| Formula | Symmetry | Case | Method | Remark | Result |
|---|---|---|---|---|---|
| α-cristobalite SiO2(101) with 4.9 single silanols per nm² | - | band of the O-H stretch of hydrogen-bonded OH bonded to Si (one mode per cell) at the reacting site after the step O-HfCl3* + MeOH → O-HfCl2(OMe)* + HCl (earlier: HfCl4 binds at O-H and loses Cl as HCl), 1.6 nm² cell | DFT-PBEsol | the product may have lower forms | mean length of the stretching bonds 1.000 Å |
| dissociation of adsorbed N2H4 into 2 adsorbed NH2 on Mo(110) with 3.6 preadsorbed PF3 per nm² | - | 1.12 nm² cell | optB88-vdW//rev-vdW-DF2 | the same calculation in rev-vdW-DF2 missed its lab check on clean surfaces' barriers; any barrier to entering the layer is left out | energy of the transition state relative to the gas-phase reactant -2.03 eV |
| O3 on hydroxylated MgO(111) bearing 13.1 bridging OH groups per nm² | - | coverage 1.09 per nm², intact | HSE06-D3//r²SCAN+rVV10 | not checked against measurements; its spin isn't that in which it was relaxed; the program warned about an electronic state; the gap nearly closes, so it's sensitive to the cell and method | adsorption energy (negative if bound) -0.16 eV |
| Al3Ru2 | No. 139 | In diffusion via vacancies, on Ru's site, paired with a vacancy of Ru | optB86b-vdW on r²SCAN geometries | not checked against measurements | solute-vacancy binding energy (positive if they attract) 0.35 eV |
| I loss from SiIN(C(CH3)(NCH(CH3)2))(CH(CH3)2)* to give SiN(C(CH3)(NCH(CH3)2))(CH(CH3)2)* + I* on CoSi2(110) (Co/Si-terminated) | - | - | rev-vdW-DF2 | not checked against measurements | reaction energy (each species adsorbed separately) -0.97 eV |
| substitutional Hf on an In site near the amorphous HfO2/amorphous In3GaZn2O8 interface | - | 2.4 Å into the amorphous In3GaZn2O8 from interface 1, at a site bonded to 6 O, Fermi level at the VBM of amorphous In3GaZn2O8, against hcp Hf and tetragonal In | DFT-HSE06 | one site in one model; a hybrid's energy for a metal is a doubtful reference; not checked against measurements | formation energy (charge +1) -8.00 eV |
| amorphous indium-zinc oxide (2:1 In:Zn) | - | In atom (bonded to 5 O at 2.05 to 2.28 Å), defect-free, quenched sample 3 | r²SCAN with semicore states | such values missed their lab check, which had only other elements; a learned potential made the glass | quadrupole coupling C_Q of ¹¹⁵In -204 MHz |
| amorphous gallium-zinc oxide (5:1 Ga:Zn) | - | Ga atom (bonded to 4 O; to 5 O without the defect; 3.11 Å from the defect) at an O vacancy with one H 2.8 Å away (charge -1; as H on metal; the missing O was bonded to 3 Ga; the metals nearest to the vacant site are Ga at 1.5 Å, Ga at 1.6 Å, Ga at 2.3 Å, Ga at 2.9 Å and Ga at 3.1 Å) | DFT-r2SCAN | not checked against measurements; a learned potential made the glass; metals trap two of the electrons; without the cell's charged background, about 0.2 eV higher per unit of positive charge; with the core hole its sign may differ | initial-state Ga 1s binding-energy shift (relative to its element's mean in the defect-free film) -0.06 eV; initial-state Ga 1s binding-energy shift (relative to the same atom without the defect) -0.12 eV |